Task: estimate the RPBE ΔSCF on r2SCAN+rVV10 geometries result for a surface Co atom (bonded to 9 Co, and to C and O of the adsorbate; level with the adsorbate-free surface's top heavy atom; one of 2 alike) beside intact adsorbed CoCp(CO)2 on clean Co(0001) (coverage 1.19 × 10¹⁴ cm⁻²) (remark: its lab check passed, but had no case like this; about the mean of a spin-split line).
Answer: core-level Co 2p3/2 binding-energy shift (relative to the substrate's own line) -0.08 eV